First-principles data

- LiMgPdSn-type MnFeCoSi: r²SCAN wavelength at the reflectance minimum 410 nm, reflectivity at the dip 48 %
- AgAu₃ in I4/mmm, #139: r²SCAN wavelength at the reflectance minimum 420 nm, reflectivity at the dip 40 %
- CrAl7 in Fm-3m: r²SCAN wavelength at the reflectance minimum 720 nm, reflectivity at the dip 71 %
- Zr₂CoCu in Fm-3m, #225: r²SCAN wavelength at the reflectance minimum 490 nm, reflectivity at the dip 40 %
- Hf₆SnSb₂ in P-62m, #189: r²SCAN wavelength at the reflectance minimum 410 nm, reflectivity at the dip 34 %
- Y₂ScMg in P4/mmm, #123: r²SCAN wavelength at the reflectance minimum 610 nm, reflectivity at the dip 47 %
- LaIrSn in P-62m, #189: r²SCAN wavelength at the reflectance minimum 520 nm, reflectivity at the dip 46 %
- Ba₂RhTiO₆ in Fm-3m, #225: r²SCAN wavelength at the reflectance minimum 400 nm, reflectivity at the dip 26 %
- ScTaRh₆ in Fm-3m, #225: r²SCAN wavelength at the reflectance minimum 600 nm, reflectivity at the dip 55 %
- Mg₃WN₃ in Cmcm, #63: r²SCAN wavelength at the reflectance minimum 670 nm, reflectivity at the dip 28 %
- PdSnAs₂ in C2/m, #12: r²SCAN wavelength at the reflectance minimum 580 nm, reflectivity at the dip 55 %
- CuZn₂ in Pnma, #62: r²SCAN wavelength at the reflectance minimum 560 nm, reflectivity at the dip 32 %
- Mn2AlO6 in P-31m: r2SCAN+U wavelength at the reflectance minimum 620 nm, reflectivity at the dip 17 %
- Ba₅InGa₅ in P-6m2, #187: r²SCAN wavelength at the reflectance minimum 530 nm, reflectivity at the dip 47 %
- BaMgAg2Zn2 in P-3m1: r²SCAN wavelength at the reflectance minimum 460 nm, reflectivity at the dip 50 %
- InSbSe₂ in R-3m, #166: r2SCAN+rVV10 wavelength at the reflectance minimum 400 nm, reflectivity at the dip 60 %